DFT results

Calculations on Bi2Se3 (P-3m1, No. 164) (for T = 300 K) with r2SCAN+rVV10 yield a median group velocity vg of the heat carriers in the most thermally resistive direction of 1.1 km s⁻¹ and a κ-weighted median phonon lifetime for transport along the least conductive direction of 94 ps.
With r²SCAN, we obtain for La2AgP2O (C2/m, No. 12) (for T = 600 K) a median group velocity vg of the heat carriers in the most thermally resistive direction of 1.5 km s⁻¹ and a κ-weighted median phonon lifetime for transport along the least conductive direction of 5.8 ps.
With r²SCAN, we obtain for NaFeAs (P4/nmm, No. 129) (for T = 300 K) a median vg of heat-carrying phonons along the κ_max direction of 1.7 km s⁻¹ and a median heat-carrier lifetime in the most thermally conductive direction of 7.9 ps.
With r2SCAN+rVV10, we obtain for suredaite (PbSnS3) (for T = 600 K) a median vg of heat-carrying phonons along the κ_max direction of 1.4 km s⁻¹ and a median heat-carrier lifetime in the most thermally conductive direction of 4.1 ps.
Calculations on Mn3PdO8 (R-3m, No. 166) (for T = 600 K) with r2SCAN+U+rVV10 yield a median group velocity vg of the heat carriers in the most thermally resistive direction of 1.5 km s⁻¹ and a κ-weighted median phonon lifetime for transport along the least conductive direction of 19 ps.
With r²SCAN, we obtain for Y(CN2)F (P21/m, No. 11) (for T = 300 K) a median vg of heat-carrying phonons along the κ_max direction of 2.7 km s⁻¹ and a median heat-carrier lifetime in the most thermally conductive direction of 7.8 ps.
Calculations on Sr3MnAs3 (Pnma, No. 62) (for T = 600 K) with r2SCAN+rVV10 yield a median vg of heat-carrying phonons along the κ_max direction of 1.5 km s⁻¹ and a median heat-carrier lifetime in the most thermally conductive direction of 2.9 ps.
With r2SCAN+rVV10, we obtain for KAgTe (P63/mmc, No. 194) (for T = 300 K) a median vg of heat-carrying phonons along the κ_max direction of 1.6 km s⁻¹ and a median heat-carrier lifetime in the most thermally conductive direction of 12 ps.